We ran rev-vdW-DF2 on the (11-20) surface of TaNb2WC4 [R3m] (6.3 Å film) (remark: doubtful: it includes the strain energy of another functional's geometry) and found that its E_surf is 3.3 J/m^2.